| Formula | Case | Theory | Remark | Result |
|---|---|---|---|---|
| In-Ga-Zn oxide (amorphous, 3:1:1 metal atomic ratio) | O atom (bonded to 3 In; 3.30 Å from the defect) at an O vacancy (charge 0; the missing O was bonded to 1 In and 2 Ga; nearest metals In at 1.4 Å, Ga at 1.8 Å, Ga at 2.3 Å, In at 3.5 Å and In at 3.5 Å) | r2SCAN meta-GGA | such values missed their lab check; a learned potential made the glass; it may ionize in a larger cell | ¹⁷O quadrupole coupling C_Q (eQV_zz/h) 3.66 MHz; EFG asymmetry parameter η 0.51 |
| amorphous gallium-zinc oxide (1:1 Ga:Zn) | O atom (bonded to 1 Ga and 3 Zn; 3.82 Å from the defect) at an O vacancy (charge +2; the missing O was bonded to 1 Ga and 2 Zn; nearest metals Zn at 1.9 Å, Ga at 2.4 Å, Zn at 2.4 Å, Ga at 2.7 Å and Zn at 2.8 Å) | HSE06 on r²SCAN geometries | such values missed their lab check; a learned potential made the glass | ¹⁷O quadrupole coupling C_Q (eQV_zz/h) -3.07 MHz |
| amorphous indium-gallium oxide (1:1 In:Ga) | O atom (bonded to 1 In and 2 Ga; 3.43 Å from the defect) at an O vacancy with one H 4.3 Å away (charge -1; as H on metal; the missing O was bonded to 1 In and 2 Ga; the metals nearest to the vacant site are Ga at 1.6 Å, Ga at 1.7 Å, In at 1.8 Å, Ga at 2.7 Å and Ga at 4.2 Å) | LAK on r²SCAN geometries | such values missed their lab check; a learned potential made the glass; metals trap two of the electrons, and in HSE06 such forms are almost never as stable as charge +1 | ¹⁷O quadrupole coupling C_Q (eQV_zz/h) 3.61 MHz |
| amorphous In-Ga oxide (In:Ga = 1:2) | O atom (bonded to 3 Ga at 1.85 to 1.91 Å), defect-free, quenched sample 4 | r²SCAN with semicore states | such values missed their lab check; a learned potential made the glass | ¹⁷O quadrupole coupling C_Q (eQV_zz/h) 5.41 MHz |
| In-Ga-Zn oxide (amorphous, 2:1:1 metal atomic ratio) | O atom (bonded to 3 In and 1 Ga; 2.57 Å from the defect) at an O vacancy holding two H (charge 0; as two H on metals; the missing O was bonded to 3 In; nearest metals In at 1.9 Å, In at 2.1 Å, In at 2.3 Å, In at 3.1 Å and Ga at 3.4 Å) | r2SCAN meta-GGA | such values missed their lab check; a learned potential made the glass | ¹⁷O quadrupole coupling C_Q (eQV_zz/h) 2.02 MHz; EFG asymmetry parameter η 0.34 |
| amorphous indium-zinc oxide (1:3 In:Zn) | O atom (neighbours Zn at 2.01 Å (which has 4 O), Zn at 2.04 Å (3 O), Zn at 2.05 Å (4 O), Zn at 2.10 Å (4 O), Zn at 2.44 Å (5 O); 3.21 Å from the defect) at an O vacancy with one H 2.2 Å away (charge -1; as H on metal; the missing O was bonded to 1 In and 3 Zn; the metals nearest to the vacant site are Zn at 1.6 Å, In at 1.9 Å, Zn at 2.1 Å, Zn at 2.2 Å and Zn at 3.2 Å) | HSE06 on r²SCAN geometries | such values missed their lab check; a learned potential made the glass; the structure isn't a minimum in HSE06; it may ionize in a larger cell; metals trap two of the electrons, and in HSE06 such forms are almost never as stable as charge +1 | ¹⁷O quadrupole coupling C_Q (eQV_zz/h) -4.13 MHz; EFG asymmetry parameter η 0.79 |
| amorphous In-Ga-Zn oxide (In:Ga:Zn = 1:2:1) | O atom (bonded to 1 In and 2 Ga at 1.83 to 2.13 Å), defect-free, quenched sample 8 | LAK on r²SCAN geometries | such values missed their lab check; a learned potential made the glass | ¹⁷O quadrupole coupling C_Q (eQV_zz/h) 5.41 MHz |
| amorphous gallium-zinc oxide (2:1 Ga:Zn) | O atom (bonded to 2 Ga and 1 Zn; 3.76 Å from the defect) at interstitial H (charge +1; as a hydroxyl; nearest metals Ga at 2.5 Å, Ga at 2.6 Å, Ga at 2.7 Å, Zn at 2.9 Å and Ga at 2.9 Å) | HSE06 on r²SCAN geometries | such values missed their lab check; a learned potential made the glass; includes a lasting rearrangement of the glass | ¹⁷O quadrupole coupling C_Q (eQV_zz/h) 5.53 MHz |
| amorphous indium-gallium oxide (3:1 In:Ga) | O atom (bonded to 2 In and 1 Ga; to 3 In and 1 Ga without the defect; 3.07 Å from the defect) at an O vacancy with one H 3.7 Å away (charge -1; as H on metal; the missing O was bonded to 2 In and 1 Ga; the metals nearest to the vacant site are In at 2.0 Å, In at 2.0 Å, In at 3.4 Å, In at 3.4 Å and In at 3.5 Å) | LAK on r²SCAN geometries | such values missed their lab check; a learned potential made the glass; metals trap two of the electrons, and in HSE06 such forms are almost never as stable as charge +1 | ¹⁷O quadrupole coupling C_Q (eQV_zz/h) 3.67 MHz |
| In-Ga-Zn oxide (amorphous, 1:4:1 metal atomic ratio) | O atom (bonded to 3 In; 3.99 Å from the defect) at an O vacancy holding two H (charge +2; as one H on metal and a hydroxyl; the missing O was bonded to 2 Ga and 1 Zn; nearest metals Ga at 1.8 Å, Ga at 1.9 Å, Zn at 2.6 Å, Ga at 2.9 Å and Ga at 3.7 Å) | LAK on r²SCAN geometries | such values missed their lab check; a learned potential made the glass | ¹⁷O quadrupole coupling C_Q (eQV_zz/h) 4.28 MHz |
| amorphous In-Ga-Zn oxide (In:Ga:Zn = 3:2:1) | O atom (bonded to 4 In; to 3 In without the defect; 3.58 Å from the defect) at an O vacancy (charge +2; the missing O was bonded to 2 In, 1 Ga and 1 Zn; nearest metals Ga at 2.0 Å, In at 2.1 Å, Zn at 2.2 Å, In at 2.2 Å and In at 3.4 Å) | LAK on r²SCAN geometries | such values missed their lab check; a learned potential made the glass | ¹⁷O quadrupole coupling C_Q (eQV_zz/h) 1.97 MHz |
| In2O3 with an amorphous structure | O atom (bonded to 4 In at 2.09 to 2.25 Å), quenched structure 6, no defects | LAK on r²SCAN geometries | such values missed their lab check; a learned potential made the glass | ¹⁷O quadrupole coupling C_Q (eQV_zz/h) -1.72 MHz |
| amorphous In-Ga oxide (In:Ga = 1:5) | O atom (bonded to 3 Ga; 2.26 Å from the defect) at an O vacancy with one H 4.1 Å away (charge +1; as H on metal; the missing O was bonded to 3 Ga; the metals nearest to the vacant site are Ga at 2.2 Å, Ga at 2.6 Å, Ga at 2.9 Å, Ga at 3.1 Å and Ga at 3.1 Å) | LAK on r²SCAN geometries | such values missed their lab check; a learned potential made the glass; the sign means little, as η is near 1 | ¹⁷O quadrupole coupling C_Q (eQV_zz/h) 4.21 MHz |
| In-Ga-Zn oxide (amorphous, 3:1:2 metal atomic ratio) | O atom (bonded to 2 In and 2 Zn; 3.19 Å from the defect) at an O vacancy with one H 3.3 Å away (charge -1; as H on metal; the missing O was bonded to 3 In and 1 Zn; the metals nearest to the vacant site are In at 1.7 Å, In at 2.1 Å, In at 2.5 Å, In at 2.7 Å and Zn at 3.7 Å) | LAK on r²SCAN geometries | such values missed their lab check; a learned potential made the glass; it may ionize in a larger cell; metals trap two of the electrons, and in HSE06 such forms are almost never as stable as charge +1 | ¹⁷O quadrupole coupling C_Q (eQV_zz/h) -1.49 MHz |
| In-Ga-Zn oxide (amorphous, 2:1:3 metal atomic ratio) | O atom (bonded to 1 In, 1 Ga and 2 Zn; 3.16 Å from the defect) at an O vacancy with two H 3.6 and 3.9 Å away (charge +2; as one H on metal and a hydroxyl; the missing O was bonded to 1 In and 3 Zn; the metals nearest to the vacant site are Zn at 1.7 Å, Zn at 2.2 Å, Zn at 2.2 Å, In at 2.5 Å and Zn at 3.0 Å) | LAK on r²SCAN geometries | such values missed their lab check; a learned potential made the glass | ¹⁷O quadrupole coupling C_Q (eQV_zz/h) 1.95 MHz |
| amorphous Ga-Zn oxide (Ga:Zn = 1:5) | O atom (neighbours Ga at 1.88 Å (which has 4 O), Zn at 1.93 Å (4 O), Zn at 2.09 Å (4 O), Zn at 2.10 Å (4 O); 1.54 Å from the defect) at an O vacancy (charge +2; the missing O was bonded to 1 Ga and 3 Zn; nearest metals Zn at 1.8 Å, Zn at 2.1 Å, Zn at 2.3 Å, Ga at 2.5 Å and Zn at 3.2 Å) | HSE06 on r²SCAN geometries | such values missed their lab check; a learned potential made the glass | ¹⁷O quadrupole coupling C_Q (eQV_zz/h) -3.20 MHz; EFG asymmetry parameter η 0.27 |
| amorphous In-Ga-Zn oxide (In:Ga:Zn = 2:1:2) | O atom (bonded to 1 Ga and 3 Zn; 3.97 Å from the defect) at an O vacancy holding one H (charge +1; as H on metal; the missing O was bonded to 1 In and 3 Zn; nearest metals Zn at 1.9 Å, Zn at 2.3 Å, Zn at 2.5 Å, In at 2.8 Å and Zn at 3.8 Å) | LAK on r²SCAN geometries | such values missed their lab check; a learned potential made the glass | ¹⁷O quadrupole coupling C_Q (eQV_zz/h) 1.52 MHz |
| In-Ga-Zn oxide (amorphous, 1:1:4 metal atomic ratio) | O atom (bonded to 1 In, 1 Ga and 2 Zn; to 1 In, 1 Ga and 1 Zn without the defect; 2.86 Å from the defect) at interstitial H (charge -1; as H on metal; nearest metals In at 1.8 Å, In at 2.1 Å, Zn at 2.2 Å, Zn at 2.4 Å and Zn at 3.2 Å) | LAK on r²SCAN geometries | such values missed their lab check; a learned potential made the glass; usually not the lowest form at this charge; the sign means little, as η is near 1 | ¹⁷O quadrupole coupling C_Q (eQV_zz/h) -3.18 MHz |
| amorphous phase of InGaZnO4 (270 K/ps quench) | O atom (bonded to 1 In, 1 Ga and 2 Zn; to 1 In, 1 Ga and 1 Zn without the defect; 2.52 Å from the defect) at an O vacancy with one H 3.0 Å away (charge -1; as H on metal; the missing O was bonded to 1 In, 1 Ga and 1 Zn; the metals nearest to the vacant site are Zn at 1.6 Å, In at 2.0 Å, Ga at 2.5 Å, Zn at 3.1 Å and Zn at 3.5 Å) | HSE06 on r²SCAN geometries | such values missed their lab check; a learned potential made the glass; it may ionize in a larger cell; metals trap two of the electrons, and in HSE06 such forms are almost never as stable as charge +1; includes a lasting rearrangement of the glass | ¹⁷O quadrupole coupling C_Q (eQV_zz/h) -2.18 MHz |
| amorphous indium-gallium oxide (2:1 In:Ga) | O atom (bonded to 4 In; to 3 In and 1 Ga without the defect; 3.67 Å from the defect) at an O vacancy (charge +2; the missing O was bonded to 2 In and 1 Ga; nearest metals In at 2.0 Å, In at 2.1 Å, Ga at 2.4 Å, In at 2.9 Å and Ga at 3.4 Å) | HSE06 on r²SCAN geometries | such values missed their lab check; a learned potential made the glass; includes a lasting rearrangement of the glass | ¹⁷O quadrupole coupling C_Q (eQV_zz/h) -3.23 MHz |
| amorphous Ga2O3 | O atom (bonded to 3 Ga; 3.68 Å from the defect) at interstitial H (charge -1; as a hydroxyl; nearest metals Ga at 2.4 Å, Ga at 2.4 Å, Ga at 2.5 Å, Ga at 3.0 Å and Ga at 3.2 Å) | HSE06 on r²SCAN geometries | such values missed their lab check; a learned potential made the glass; metals trap two of the electrons | ¹⁷O quadrupole coupling C_Q (eQV_zz/h) 4.90 MHz |
| In-Ga-Zn oxide (amorphous, 1:3:2 metal atomic ratio) | O atom (bonded to 1 In, 2 Ga and 1 Zn at 1.88 to 2.29 Å), quenched structure 6, no defects | r²SCAN with semicore states | such values missed their lab check; a learned potential made the glass | ¹⁷O quadrupole coupling C_Q (eQV_zz/h) 2.73 MHz |
| amorphous indium-zinc oxide (5:1 In:Zn) | O atom (bonded to 4 In; 3.00 Å from the defect) at an O vacancy (charge 0; the missing O was bonded to 2 In and 1 Zn; nearest metals In at 1.2 Å, In at 2.1 Å, Zn at 2.2 Å, Zn at 3.1 Å and In at 3.4 Å) | r2SCAN meta-GGA | such values missed their lab check; a learned potential made the glass | ¹⁷O quadrupole coupling C_Q (eQV_zz/h) 2.05 MHz; EFG asymmetry parameter η 0.73 |
| In-Ga-Zn oxide (amorphous, 5:1:6 metal atomic ratio) | O atom (bonded to 4 Zn; 3.14 Å from the defect) at an O vacancy (charge +2; the missing O was bonded to 2 In and 2 Zn; nearest metals In at 2.2 Å, Zn at 2.5 Å, Zn at 2.5 Å, Zn at 2.9 Å and Zn at 3.2 Å) | r2SCAN meta-GGA | such values missed their lab check; a learned potential made the glass; includes a lasting rearrangement of the glass | ¹⁷O quadrupole coupling C_Q (eQV_zz/h) 2.01 MHz; EFG asymmetry parameter η 0.44 |
| amorphous In-Ga-Zn oxide (In:Ga:Zn = 1:1:2) | O atom (bonded to 1 In and 2 Ga; 3.55 Å from the defect) at interstitial H (charge -1; as a hydroxyl; nearest metals Zn at 2.4 Å, Zn at 2.5 Å, Zn at 2.5 Å, Ga at 2.5 Å and Zn at 2.9 Å) | HSE06 on r²SCAN geometries | such values missed their lab check; a learned potential made the glass; it may ionize in a larger cell; metals trap two of the electrons, and in HSE06 such forms are almost never as stable as charge +1 | ¹⁷O quadrupole coupling C_Q (eQV_zz/h) 5.54 MHz |
| In-Ga-Zn oxide (amorphous, 2:3:1 metal atomic ratio) | O atom (bonded to 2 In and 1 Ga at 1.84 to 2.21 Å), quenched structure 6, no defects | r²SCAN with semicore states | such values missed their lab check; a learned potential made the glass | ¹⁷O quadrupole coupling C_Q (eQV_zz/h) 5.61 MHz |
| In-Ga-Zn oxide (amorphous, 4:1:1 metal atomic ratio) | O atom (bonded to 3 In and 1 Zn; 3.88 Å from the defect) at interstitial H (charge -1; as a hydroxyl; nearest metals In at 2.6 Å, In at 2.7 Å, In at 2.7 Å, In at 3.0 Å and In at 3.1 Å) | LAK on r²SCAN geometries | such values missed their lab check; a learned potential made the glass; it may ionize in a larger cell; metals trap two of the electrons, and in HSE06 such forms are almost never as stable as charge +1 | ¹⁷O quadrupole coupling C_Q (eQV_zz/h) -2.14 MHz |
| amorphous gallium-zinc oxide (1:2 Ga:Zn) | O atom (bonded to 1 Ga and 2 Zn; 3.13 Å from the defect) at interstitial H (charge -1; as a hydroxyl; nearest metals Ga at 2.4 Å, Zn at 2.4 Å, Zn at 2.5 Å, Zn at 2.6 Å and Zn at 2.7 Å) | r2SCAN meta-GGA | such values missed their lab check; a learned potential made the glass; metals trap two of the electrons, and in HSE06 such forms are almost never as stable as charge +1 | ¹⁷O quadrupole coupling C_Q (eQV_zz/h) 4.91 MHz; EFG asymmetry parameter η 0.44 |
| amorphous In-Zn oxide (In:Zn = 1:1) | O atom (bonded to 2 In and 2 Zn; 3.25 Å from the defect) at interstitial H (charge -1; as a hydroxyl; nearest metals In at 2.6 Å, Zn at 2.6 Å, In at 2.6 Å, In at 2.9 Å and Zn at 2.9 Å) | HSE06 on r²SCAN geometries | such values missed their lab check; a learned potential made the glass; metals trap two of the electrons, and in HSE06 such forms are almost never as stable as charge +1; includes a lasting rearrangement of the glass | ¹⁷O quadrupole coupling C_Q (eQV_zz/h) -2.91 MHz |
| amorphous In-Ga-Zn oxide (In:Ga:Zn = 10:1:1) | O atom (bonded to 4 In at 2.11 to 2.25 Å), defect-free, quenched sample 7 | r²SCAN with semicore states | such values missed their lab check; a learned potential made the glass | ¹⁷O quadrupole coupling C_Q (eQV_zz/h) 2.73 MHz |
| amorphous In-Zn oxide (In:Zn = 1:5) | O atom (bonded to 4 Zn; 3.88 Å from the defect) at two interstitial H from a split H2 (charge 0; as one H on metal and a hydroxyl; the metals nearest to either H are Zn at 1.6 Å, Zn at 2.4 Å, Zn at 2.5 Å, In at 2.6 Å and In at 2.7 Å) | LAK on r²SCAN geometries | such values missed their lab check; a learned potential made the glass; includes a lasting rearrangement of the glass | ¹⁷O quadrupole coupling C_Q (eQV_zz/h) 2.10 MHz |
| amorphous gallium-zinc oxide (5:1 Ga:Zn) | O atom (bonded to 2 Ga; 1.71 Å from the defect) at interstitial H (charge +1; as a hydroxyl; nearest metals Ga at 2.3 Å, Ga at 2.3 Å, Ga at 2.5 Å, Ga at 3.3 Å and Ga at 3.3 Å) | HSE06 on r²SCAN geometries | such values missed their lab check; a learned potential made the glass | ¹⁷O quadrupole coupling C_Q (eQV_zz/h) -4.75 MHz |